[r2SCAN meta-GGA] AgGe2As3(0 1 0) surface (Cc, monoclinic), 6.1-Å-thick slab: specific surface energy = 0.6 J m⁻²
[MACE-MPA-0 (machine-learned potential)] Ru6Mn2Nb3Ta (I4mm, tetragonal): shear sound speed (polycrystalline) = 2.528 km s⁻¹, Debye temperature Θ_D from the average sound velocity = 340.5 K
[HISS] SnAgSc (P63mc, hexagonal): DOS within ~0.4 eV of E_F = 0.190 states/eV per atom
[HSE06 hybrid DFT] ZrYAs, (100)-oriented slab, film thickness ~8 Å, plane indexed on the ordered lattice: theoretical VBM–CBM gap = 0.0 eV
[DFT (PBEsol)] rhombohedral perovskite AlBiO3, point defect P(Al), 1/8 substitution: theoretical electronic gap between occupied and empty levels = 1.073 eV
[r²SCAN-L] full-Heusler PbPd2Sc: DOS within ~0.2 eV of E_F = 0.500 states/eV per atom, average v_F = 5.371 10⁵ m/s
[vdW-DF-C09] GaAl2In3P6 (Cm, monoclinic): harmonic mean of the directional hole effective masses = 0.231 m₀
[r²SCAN+SOC] fcc Ru(1 1 0) surface, 16.0-Å-thick slab (remark: doubtful: it includes the strain energy of another functional's geometry): specific surface energy = 2.9 J m⁻²
[HSE06 hybrid DFT] GaIn3P4(1 0 0) surface (I-42m, tetragonal), 14.4-Å-thick slab: average nearest-neighbour interatomic distance = 2.449 Å, film thickness measured between the outermost atomic centers = 14.38 Å, shortest nearest-neighbor distance = 2.263 Å
[DFT-LDA] La6As3TeSe2 (P-1, triclinic), point defect S(Se), 1/6 substitution (remark: doubtful: it includes the strain energy of another functional's geometry): substitution energy E_sub = -0.3 eV
[HSE06 hybrid DFT] LiKO(0 1 0) surface (Cmce, orthorhombic), 9.5-Å-thick slab: E_vac − E_CBM = 1.7 eV
[SCAN] ZrCrCN (R3m, rhombohedral), point defect Hf(Zr), dopant: Hf, 25% (remark: not the ground state): DOS within ~0.4 eV of E_F = 0.226 states/eV per atom, near-E_F spin polarization = 52.64 %, net magnetic moment of the simulation cell (spin only) = 11.06 μB, max. atomic spin moment m_s = 2.749 μB
[HSE06 hybrid DFT] NiPd2Te4 (C2/m, monoclinic): theoretical VBM–CBM gap = 0.0 eV
[v2-sregTM] ZrAu2Al2 (P4/nmm), (100) surface, 8.1 Å film: DOS within ~0.2 eV of E_F = 0.619 states/eV per atom
[r2SCAN meta-GGA] LuZn2 (Imma), (110) surface, 7.3 Å film: specific surface energy = 1.6 J m⁻²
[r²SCAN+D3(BJ)] Sn7CdO8 (P4mm, tetragonal), point defect Li(Sn) (site 1 of 7), 1/14 substitution: substitution energy E_sub = -1.1 eV